With SG4, we obtain for Al7P4Sb3 (space group R3) (remark: doubtful: it includes the strain energy of another functional's geometry) an enthalpy of formation of -0.26 eV/atom. With DFT-PBEsol, we obtain for AlCr<sub>2</sub>O<sub>6</sub>Sb (space group R3, #146) an average electron effective mass of 2.11 m0. With DFT-PBEsol, we obtain for FeLaO<sub>6</sub>SnSr (space group Pc, #7) (remark: not the ground state) a lowest q = 0 optical phonon frequency ν<sub>opt</sub> (minus sign if imaginary) of 85.08 cm^-1. With MS-B86bl, we obtain for C<sub>3</sub>N<sub>2</sub>VZr<sub>4</sub> (space group R-3m, #166) a density of states within about 0.2 eV of the Fermi energy of 0.246 states/eV per atom.